When the reaction MoO2Br2* → MoOBr2* + O* on Mo(321) precovered with 7.2 CO per nm² (1.11 nm² cell) is calculated with harmonic transition-state theory on rev-vdW-DF2 (remark: this method missed its lab check on clean surfaces' barriers; the layer rearranges into a higher form than its reference, and a lower one may exist; may be too fast, as any rise to the separated fragments isn't counted), the log10(reaction probability per collision from the gas) at 300 °C, site blocking by the layer ignored is 0.0.

We ran harmonic transition-state theory on RPBE//rev-vdW-DF2 on the reaction AlH3(N(CH3)3)* → AlH2(N(CH3)3)* + H* on Al-terminated Al3Ta(110) precovered with 7.2 Br per nm² (1.4 nm² cell) (remark: the layer has a lower arrangement that the search missed; the surface itself rearranges; may include a further rebuilding of the surface; may be too fast, as any rise to the separated fragments isn't counted) and found that its log10(reaction probability per collision from the gas) at 300 °C, site blocking by the layer ignored is -16.9.

When the reaction Ir(CH2CHCHCH2)(Cp)* → Ir(CH2CHCCH2)(Cp)* + H* on Ir(211) precovered with 7.7 NH per nm² (1.82 nm² cell) is calculated with harmonic transition-state theory on optB88-vdW//rev-vdW-DF2 (remark: the same calculation in rev-vdW-DF2 missed its lab check on clean surfaces' barriers; the barrier may be too high, as the path starts above the reactants' lowest state; any barrier to entering the layer is left out; may be too fast, as any rise to the separated fragments isn't counted), the log10(reaction probability per collision from the gas) at 300 °C, site blocking by the layer ignored is 0.0.

We ran harmonic transition-state theory on rev-vdW-DF2 on the surface reaction CH3CH2OH_ads → CH2CH2OH_ads + H_ads on Ru(0001) with 9.8 × 10¹⁴ cm⁻² of preadsorbed CO (1.02 nm² cell) (remark: this method missed its lab check on clean surfaces' barriers; any barrier to entering the layer is left out) and found that its log10(reaction probability per collision from the gas) at 300 °C, site blocking by the layer ignored is -4.6.

When the reaction WO2Cl2* → WO2Cl* + Cl* on Si-terminated tetragonal WSi2(112) precovered with 14.5 Si per nm² (1.24 nm² cell) is calculated with harmonic transition-state theory on r2SCAN+rVV10//rev-vdW-DF2 (remark: the same calculation in rev-vdW-DF2 missed its lab check on clean surfaces' barriers; the search may have missed a lower arrangement of the layer; may be too fast, as any rise to the separated fragments isn't counted), the log10 γ at 300 °C, γ = reaction probability per gas-surface collision is 0.0.

When the dissociation of adsorbed SiH3Cl into adsorbed SiH2Cl and H on the Si-terminated C54-TiSi2(111) surface precovered with 10.3 CH3/nm² (1.36 nm² cell) is calculated with harmonic transition-state theory on r2SCAN+rVV10//rev-vdW-DF2 (remark: the same calculation in rev-vdW-DF2 missed its lab check on clean surfaces' barriers; the layer has a lower arrangement that the search missed; the surface itself rearranges; counts from the reactant's rearranged layer; the top may be too high, as its layer is in a higher form than the reactant's; may include a further rebuilding of the surface; the barrier may be too low, as DFT didn't follow the whole path), the log10(reaction probability per collision from the gas) at 300 °C, site blocking by the layer ignored is -19.1.

When the reaction Co(iPr-dad)2* → Co(CH3CH(CH3)NCHCNCH(CH3)CH3)(iPr-dad)* + H* on Si-terminated CoSi2(111) precovered with 6.1 H per nm² (1.49 nm² cell, iPr-dad: 1,4-diisopropyl-1,4-diazabutadiene) is calculated with harmonic transition-state theory on rev-vdW-DF2 (remark: this method missed its lab check on clean surfaces' barriers; any barrier to entering the layer is left out; may be too fast, as any rise to the separated fragments isn't counted), the log10(reaction probability per collision from the gas) at 300 °C, site blocking by the layer ignored is -4.8.

When the reaction Rh(MeCp)(chd)* → Rh(cyclo[C(CH2)CHCHCHCH])(chd)* + H* on Rh(211) precovered with 1.7 (MeCp) per nm² (1.78 nm² cell, chd: 1,3-cyclohexadiene) is calculated with harmonic transition-state theory on r2SCAN+rVV10//rev-vdW-DF2 (remark: the same calculation in rev-vdW-DF2 missed its lab check on clean surfaces' barriers; the layer has a lower arrangement that the search missed; the slab's lower magnetic state isn't used; may be too fast, as any rise to the separated fragments isn't counted), the log10(reaction probability per collision from the gas) at 300 °C, site blocking by the layer ignored is 0.0.

When the reaction SiH3N(CH3)2* → SiH2N(CH3)2* + H* on Si-terminated PtSi(011) (axes b < a < c) precovered with 3.8 CH3 per nm² (1.58 nm² cell) is calculated with harmonic transition-state theory on optB88-vdW//rev-vdW-DF2 (remark: the same calculation in rev-vdW-DF2 missed its lab check on clean surfaces' barriers; any barrier to entering the layer is left out; may be too fast, as any rise to the separated fragments isn't counted), the log10(reaction probability per collision from the gas) at 300 °C, site blocking by the layer ignored is -1.1.

We ran harmonic transition-state theory on optB88-vdW//rev-vdW-DF2 on the reaction Co(acac)2* → Co(acac)* + acac* on Co/Si-terminated CoSi(100) precovered with 14.1 Si per nm² (1.56 nm² cell, acac: acetylacetonate) (remark: the same calculation in rev-vdW-DF2 missed its lab check on clean surfaces' barriers; the surface itself rearranges; DFT didn't follow the whole path; may be too fast, as any rise to the separated fragments isn't counted) and found that its log10 γ at 300 °C, γ = reaction probability per gas-surface collision is 0.0.

We ran harmonic transition-state theory on rev-vdW-DF2 on the decomposition of RuF5* to RuF4* + F* over aluminum-terminated RuAl(100) with preadsorbed ruthenium (22.3 atoms/nm²) (1.07 nm² cell) (remark: this method missed its lab check on clean surfaces' barriers; the layer has a lower arrangement that the search missed; counts from the reactant's rearranged layer; the layer is metastable; may be too fast, as any rise to the separated fragments isn't counted; further bonds break past the saddle) and found that its log10 γ at 300 °C, γ = reaction probability per gas-surface collision is 0.0.

When the reaction Ni(tmeda)Cl2* → Ni(tmeda)Cl* + Cl* on Ni/Si-terminated NiSi(111) precovered with 5.2 Cl per nm² (1.54 nm² cell, tmeda: tetramethylethylenediamine) is calculated with harmonic transition-state theory on r2SCAN+rVV10//rev-vdW-DF2 (remark: the same calculation in rev-vdW-DF2 missed its lab check on clean surfaces' barriers; the layer rearranges into a higher form than its reference, and a lower one may exist; the search may have missed a lower arrangement of the layer; any barrier to entering the layer is left out; may be too fast, as any rise to the separated fragments isn't counted; may be bound too weakly, as this method favours another spin), the log10(reaction probability per collision from the gas) at 300 °C, site blocking by the layer ignored is 0.0.

We ran harmonic transition-state theory on rev-vdW-DF2 on the reaction SiHCl3* → SiCl3* + H* on Si-terminated tetragonal MoSi2(112) precovered with 16.9 Si per nm² (1.24 nm² cell) (remark: this method missed its lab check on clean surfaces' barriers; the layer has a lower arrangement that the search missed; the surface itself rearranges; counts from the reactant's rearranged layer; may be too fast, as any rise to the separated fragments isn't counted) and found that its log10 γ at 300 °C, γ = reaction probability per gas-surface collision is -2.5.

We ran harmonic transition-state theory on RPBE//rev-vdW-DF2 on the reaction ScCp2Cl* → ScCp2* + Cl* on Al/Sc-terminated Al3Sc(111) precovered with 2.5 (Cp) per nm² (2.03 nm² cell) (remark: the surface itself rearranges; any barrier to entering the layer is left out; may be too fast, as any rise to the separated fragments isn't counted) and found that its log10(reaction probability per collision from the gas) at 300 °C, site blocking by the layer ignored is -17.3.

When the reaction Si2H6* → 2 SiH3* on Si-terminated TaSi2(10-12) precovered with 6.5 I per nm² (1.53 nm² cell) is calculated with harmonic transition-state theory on r2SCAN+rVV10//rev-vdW-DF2 (remark: the same calculation in rev-vdW-DF2 missed its lab check on clean surfaces' barriers; the surface itself rearranges; the layer rearranges into a higher form than its reference, and a lower one may exist; the search may have missed a lower arrangement of the layer; any barrier to entering the layer is left out; no saddle, and the path may rise further), the log10(reaction probability per collision from the gas) at 300 °C, site blocking by the layer ignored is -16.9.

When the reaction Al(iPr-amd)(CH3)2* → Al(iPr-amd)(CH3)* + CH3* on Cu(111) (iPr-amd: N,N'-diisopropylacetamidinate) is calculated with harmonic transition-state theory on r2SCAN+rVV10//rev-vdW-DF2 (remark: the same calculation in rev-vdW-DF2 missed its lab check on barriers), the log10 γ at 300 °C, γ = reaction probability per gas-surface collision is -1.9.

We ran harmonic transition-state theory on r2SCAN+rVV10//rev-vdW-DF2 on the reaction Ni(tmeda)Cl2* → NiCl2* + tmeda* on Al/Ni-terminated NiAl(110) precovered with 6.1 Cl per nm² (1.64 nm² cell, tmeda: tetramethylethylenediamine) (remark: the same calculation in rev-vdW-DF2 missed its lab check on clean surfaces' barriers; the barrier may be too high, as the path starts above the reactants' lowest state; the search may have missed a lower arrangement of the layer; the path may rise further; any barrier to entering the layer is left out; only an estimate, as no saddle converged; may be too fast, as any rise to the separated fragments isn't counted; may be bound too weakly, as this method favours another spin) and found that its log10(reaction probability per collision from the gas) at 300 °C, site blocking by the layer ignored is 0.0.

When the decomposition of surface-bound SiCl4 to surface-bound SiCl3 and Cl on Si-terminated NbSi2(10-12) bearing an Cl precoverage of 9.1 per nm² (1.53 nm² cell) is calculated with harmonic transition-state theory on rev-vdW-DF2 (remark: this method missed its lab check on clean surfaces' barriers; the layer has a lower arrangement that the search missed; the barrier may be too high, as the path starts above the reactants' lowest state; the surface itself rearranges; counts from the reactant's rearranged layer; the top may be too high, as its layer is in a higher form than the reactant's; the search may have missed a lower arrangement of the layer; may include a further rebuilding of the surface; the barrier may be too low, as DFT didn't follow the whole path; may be too fast, as any rise to the separated fragments isn't counted), the log10(reaction probability per collision from the gas) at 300 °C, site blocking by the layer ignored is -18.7.

We ran harmonic transition-state theory on RPBE//rev-vdW-DF2 on Si2H6* → SiH3SiH2* + H* on Ru/Si-terminated RuSi(110) (CsCl-type) with 14.4 Si per nm² already adsorbed (0.97 nm² cell) and found that its log10 γ at 300 °C, γ = reaction probability per gas-surface collision is -12.1.

When the reaction AlH3(N(CH3)3)* → AlH3* + N(CH3)3* on Al/Ir-terminated IrAl(110) precovered with 6.8 Cl per nm² (1.02 nm² cell) is calculated with harmonic transition-state theory on RPBE//rev-vdW-DF2 (remark: any barrier to entering the layer is left out; may be too fast, as any rise to the separated fragments isn't counted), the log10(reaction probability per collision from the gas) at 300 °C, site blocking by the layer ignored is 0.0.

We ran harmonic transition-state theory on optB88-vdW//rev-vdW-DF2 on the reaction Ni(CO)4* → Ni(CO)3* + CO* on Ni-terminated δ-Ni2Si(100) (axes b < a < c) precovered with 13.4 Si per nm² (1.05 nm² cell) (remark: the same calculation in rev-vdW-DF2 missed its lab check on clean surfaces' barriers; may be too fast, as any rise to the separated fragments isn't counted) and found that its log10 γ at 300 °C, γ = reaction probability per gas-surface collision is -0.1.

We ran harmonic transition-state theory on RPBE//rev-vdW-DF2 on the reaction Si2H6* → SiH3SiH2* + H* on Si-terminated MnP-type RhSi(011) (axes b < a < c) precovered with 4.4 PF3 per nm² (1.58 nm² cell) (remark: any barrier to entering the layer is left out) and found that its log10(reaction probability per collision from the gas) at 300 °C, site blocking by the layer ignored is -13.3.

We ran harmonic transition-state theory on RPBE//rev-vdW-DF2 on the decomposition of Si3H8* to SiH3SiH2SiH2* + H* over silicon-terminated Mo3Si(110) with preadsorbed fluorine (14.8 atoms/nm²) (1.35 nm² cell) (remark: the layer has a lower arrangement that the search missed; the surface itself rearranges; counts from the reactant's rearranged layer; the top may be too high, as its layer is in a higher form than the reactant's; may include a further rebuilding of the surface; any barrier to entering the layer is left out) and found that its log10(reaction probability per collision from the gas) at 300 °C, site blocking by the layer ignored is -19.6.

When the reaction Al(iPr-amd)(CH3)2* → Al(CH3)2* + iPr-amd* on Al-terminated θ-CuAl2(001) (iPr-amd: N,N'-diisopropylacetamidinate) is calculated with harmonic transition-state theory on rev-vdW-DF2 (remark: this method missed its lab check on barriers), the log10 γ at 300 °C, γ = reaction probability per gas-surface collision is -1.9.